Computed values

Calculations on the (11-20) surface of ScAlO3 (space group R-3) (10.0 Å film) with rigid-ion Morse (force field) yield a surface energy of 2.1 J/m². Calculations on monoclinic Sn2TiS6 (space group C2/m) with PET-OMat-S+D3(BJ) (machine-learned potential) yield a shear modulus (Hill average) of 23.43 GPa, a Young's modulus (Hill average) of 58.72 GPa and a Poisson's ratio (Hill average) of 0.253.